{"compound": "methylated a-SiO₂ slab modeling SiOCH, bearing 2.8 Si-CH₃ groups and 1.4 OH groups per nm²", "system": "reaction O-[C3H9Si]* + Ir(acac)3 → O-Ir(acac)2* + [C3H9Si]acac (Ir(acac)3 = tris(acetylacetonato)iridium) at a full inhibitor layer of (dimethylamino)trimethylsilane (bound by SiMe3(NMe2) + H* → SiC3H9* + C2H7N; 0.7 per nm²), 1.45 nm² cell", "method": "HSE06-D3(BJ)//r2SCAN+rVV10", "remark": "not checked against measurements; from a constrained structure, not a true saddle; one patch of a glass that a learned potential made; the slab may have a lower form", "transition-state energy (relative to the separated reactants) [eV]": 3.30}
{"compound": "amorphous TiO₂ with 4.1 OH/nm²", "system": "reaction O-H* + MoCl5 → O-MoCl4* + HCl at a full inhibitor layer of butylphosphonic acid (bound by BuPO3H2 + OH* → PC4H10O3* + H2O; 3.4 per nm²), less one molecule per cell,, 1.46 nm² cell", "method": "rev-vdW-DF2//r2SCAN+rVV10", "remark": "not checked against measurements; from a constrained structure, not a true saddle; one patch of a glass that a learned potential made; the reference layer relaxed to a lower form", "transition-state energy (relative to the separated reactants) [eV]": 0.76, "activation barrier (from the adsorbed state) [eV]": 1.84, "shift of the transition-state energy by the inhibitor (inhibited less uninhibited surface, each at its best site) [eV]": 1.47}
{"compound": "NH₂/NH-terminated amorphous Si₃N₄ (4.3 NH₂/nm², 4.3 NH/nm²)", "system": "reaction [C5H7O2]* + Ti(NMe2)4 → NMe2* + [C5H7O2]Ti(NMe2)3 (Ti(NMe2)4 = tetrakis(dimethylamido)titanium) at a full inhibitor layer of acetylacetone (enol) (bound by Hacac + NH2* → C5H7O2* + NH3; 3.4 per nm²), less one molecule per cell,, 1.16 nm² cell", "method": "ωB97M-V//r2SCAN+rVV10", "remark": "not checked against measurements; from a constrained structure, not a true saddle; its edge-sharing tetrahedra may be unusually reactive; one patch of a glass that a learned potential made; the slab has a lower form", "transition-state energy (relative to the separated reactants) [eV]": 3.18, "activation barrier (from the adsorbed state) [eV]": 3.82}
{"compound": "clean Ru(0001) surface", "system": "reaction Ru(EtCp)(NC4H4) → C11H12NRu* + H* (by C-H scission; Ru(EtCp)(NC4H4) = (ethylcyclopentadienyl)(pyrrolyl)ruthenium) at a full inhibitor layer of bis(dimethylamino)dimethylsilane (bound by SiMe2(NMe2)2 → SiC6H17N2* + ½ H2; 1.9 per nm²), 1.57 nm² cell", "method": "r2SCAN+rVV10", "remark": "not checked against measurements; an unconfirmed saddle", "transition-state energy (relative to the separated reactants) [eV]": 0.56, "activation barrier (from the adsorbed state) [eV]": 1.32, "shift of the transition-state energy by the inhibitor (inhibited less uninhibited surface, each at its best site) [eV]": 4.01}
{"compound": "bare TiN(100)", "system": "reaction [C4H9O3P]H* + Mo(NtBu)2(NMe2)2 → [C4H9O3P]Mo(NtBu)2(NMe2)* + HNMe2 (Mo(NtBu)2(NMe2)2 = bis(tert-butylimido)bis(dimethylamido)molybdenum) at a full inhibitor layer of butylphosphonic acid (bound by BuPO3H2 → PC4H10O3* + ½ H2; 5.6 per nm²), less one molecule per cell,, 1.78 nm² cell", "method": "r2SCAN+rVV10", "remark": "not checked against measurements; from a constrained structure, not a true saddle", "transition-state energy (relative to the separated reactants) [eV]": 3.62, "activation barrier (from the adsorbed state) [eV]": 4.34}
{"compound": "amorphous Si₃₆N₂₂C₂₈H₅₄ (SiCN:H, [H] = 39 at.%)", "system": "reaction Si-CH3 + H2 → Si-H + CH4 of one molecule with one Si-CH3 bond, mean over 3 typical bonds", "method": "rev-vdW-DF2 on r2SCAN+rVV10 geometries", "remark": "barely checked against measurements; the glass is a bond-switching model; probably about 0.2 eV too low, to judge by coupled cluster on molecules", "transition-state energy (relative to the free gas and the empty glass) [eV]": 2.79, "activation barrier (from the molecule's lowest state beside the bond) [eV]": 2.92}
{"compound": "amorphous Al2O3 with 7.2 OH per nm²", "system": "reaction O-H* + MoCp2H2 → O-MoH2(C5H5)* + CpH (MoCp2H2 = bis(cyclopentadienyl)dihydridomolybdenum) at a full inhibitor layer of acetic acid (bound by AcOH + OH* → C2H3O2* + H2O; 5.4 per nm²), 1.11 nm² cell", "method": "optB88-vdW//r2SCAN+rVV10", "remark": "not checked against measurements; one patch of a glass that a learned potential made; the reference layer relaxed to a lower form; the slab has a lower form", "transition-state energy (relative to the separated reactants) [eV]": 3.24, "activation barrier (from the adsorbed state) [eV]": 4.03, "shift of the transition-state energy by the inhibitor (inhibited less uninhibited surface, each at its best site) [eV]": 2.92, "reaction energy (from the separated reactants to the adsorbed products) [eV]": 1.83, "reaction energy (from the separated reactants to the separated products) [eV]": 2.62}
{"compound": "amorphous HfO2", "system": "reaction Hf-O + CH3OH → Hf-OCH3 + H-O of one molecule with one Hf-O bond, mean over 2 typical bonds", "method": "r2SCAN on r2SCAN+rVV10 geometries", "remark": "barely checked against measurements; a learned potential made the glass; probably about 0.2 eV too low, to judge by coupled cluster on molecules; the search is unsure in glasses with a metal; many such bonds gave no path; the molecule may have easier ways to react; at some sites the attacked bond doesn't fully break; at some sites a higher saddle may lie on the way", "transition-state energy (relative to the free gas and the empty glass) [eV]": 4.37}
{"compound": "bare C54-TiSi2(001)", "system": "reaction MoCl5 → MoCl4* + Cl* at a full inhibitor layer of trimethoxy(propyl)silane (bound by Si(nPr)(OMe)3 → SiC5H13O2* + CH3O*; 1.3 per nm²), 1.57 nm² cell", "method": "r2SCAN+rVV10", "remark": "not checked against measurements; an unconfirmed saddle; other bonds change too; the inhibitors move aside, over an unknown barrier; the slab has a lower form", "transition-state energy (relative to the separated reactants) [eV]": -5.30, "activation barrier (from the adsorbed state) [eV]": 0.01, "shift of the transition-state energy by the inhibitor (inhibited less uninhibited surface, each at its best site) [eV]": 1.96}
{"compound": "organosilicate glass (SiCOH) with one methyl group to each Si (modelled as Si22C22O33H66)", "system": "reaction Si-CH3 + NH3 → Si-NH2 + CH4 of one molecule with one Si-CH3 bond, at one 1.85 Å bond picked as typical, with the attacked Si bonded to 3 O and 1 C, and the leaving C to 3 H and 1 Si at angles of 110°, 111° and 112° to the bond", "method": "r2SCAN+rVV10", "remark": "barely checked against measurements; the glass is a bond-switching model; probably about 0.2 eV too low, to judge by coupled cluster on molecules", "transition-state energy (relative to the free gas and the empty glass) [eV]": 2.25, "activation barrier (from the molecule's lowest state beside the bond) [eV]": 2.18}
{"compound": "clean Cu(111) surface", "system": "reaction Ru(tmm)(CO)3 → Ru(tmm)(CO)2* + CO* (Ru(tmm)(CO)3 = tricarbonyl(trimethylenemethane)ruthenium) at a full inhibitor layer of butylamine (bound by BuNH2 → C4H10N* + ½ H2; 6.1 per nm²), 1.48 nm² cell", "method": "r2SCAN+rVV10", "remark": "not checked against measurements; a surface atom is drawn up, over an unknown barrier; from a constrained structure, not a true saddle", "transition-state energy (relative to the separated reactants) [eV]": 4.58, "activation barrier (from the adsorbed state) [eV]": 4.89, "shift of the transition-state energy by the inhibitor (inhibited less uninhibited surface, each at its best site) [eV]": 5.33}
{"compound": "clean W(110) surface", "system": "reaction Hf(NO3)4 → HfN4O12* (with its ring open) at a full inhibitor layer of acetic acid (bound by AcOH → C2H3O2* + ½ H2; 7.4 per nm²), 1.48 nm² cell", "method": "r2SCAN+rVV10", "remark": "not checked against measurements; a higher saddle may lie on the way; an unconfirmed saddle; its electronic state is in doubt; other bonds change too; the inhibitors move aside, over an unknown barrier", "transition-state energy (relative to the separated reactants) [eV]": -1.08}
{"compound": "low-k organosilicate glass (SiCOH) with a 2:3 CH3:Si ratio (Si₂₇C₁₈O₄₅H₅₄ supercell)", "system": "reaction Si-CH3 + CH3OH → Si-OCH3 + CH4 of one molecule with one Si-CH3 bond, mean over 3 typical bonds", "method": "rev-vdW-DF2 on r2SCAN+rVV10 geometries", "remark": "barely checked against measurements; the glass is a bond-switching model; probably about 0.2 eV too low, to judge by coupled cluster on molecules", "transition-state energy (relative to the free gas and the empty glass) [eV]": 1.76, "activation barrier (from the molecule's lowest state beside the bond) [eV]": 1.97}
{"compound": "fluorinated silica glass (SiOF) at 7 at.% F (simulated as Si₃₆F₈O₆₈)", "system": "reaction Si-F + NH3 → Si-NH2 + HF of one molecule with one Si-F bond, mean over 3 typical bonds", "method": "PBE0-D3(BJ) on r2SCAN+rVV10 geometries", "remark": "barely checked against measurements; the glass is a bond-switching model; probably about 0.2 eV too low, to judge by coupled cluster on molecules", "transition-state energy (relative to the free gas and the empty glass) [eV]": 0.90, "activation barrier (from the molecule's lowest state beside the bond) [eV]": 1.31}
{"compound": "amorphous Si₂N₂O network", "system": "reaction Si-O + H2O → Si-OH + H-O of one molecule with one Si-O bond, lowest found in a search over such bonds", "method": "rev-vdW-DF2 on r2SCAN+rVV10 geometries", "remark": "barely checked against measurements; a learned potential made the glass; probably about 0.2 eV too low, to judge by coupled cluster on molecules; the attacked bond doesn't fully break", "transition-state energy (relative to the free gas and the empty glass) [eV]": -0.05}
{"compound": "amorphous RuO₂ film on Ru(0001) bearing 3.8 OH/nm² (model of the native oxide on Ru)", "system": "reaction O-H* + SiMe3(NMe2) → O-SiMe3* + HNMe2 (SiMe3(NMe2) = (dimethylamino)trimethylsilane), 1.57 nm² cell", "method": "r2SCAN+rVV10", "remark": "this method missed its lab check on barriers; a structure isn't fully relaxed; its electronic state is in doubt; one patch of a glass that a learned potential made; other bonds change too", "transition-state energy (relative to the separated reactants) [eV]": -0.66}